First-principles data

formula	space group	case	functional	remark	electron work function [eV]
SnSi4C3Ge2	Imm2	sheet, 1 layer	optB88-vdW	doubtful	4.96
Ta2Ti3C5	Immm	(001) surface, 7.7 Å film	r2SCAN+D3(BJ)-ATM	-	3.73
NiTi	P21/m	(100) surface, 5.6 Å film	DFT (LDA)	-	3.40
K2NaCdF6	I4/m, #87	(1 0 0) face, t_film = 6.0 Å	DFT-r2SCAN	-	7.96
CoAgCu4	P4mm, #99	(1 1 0) face, t_film = 5.5 Å	r2SCAN+rVV10	-	4.58
TaNi2Al	-	(110)-oriented film, t ≈ 13 Å, outermost Ni atoms replaced with Co	DFT-PBEsol	-	4.55
LaRh2Si2	I4/mmm, #139	(1 0 0) face, t_film = 8.2 Å	DFT-PBEsol	-	4.12
K2NiO2	-	(110)-oriented film, t ≈ 11 Å, outermost Ni atoms replaced with Mn	DFT-PBEsol	-	2.86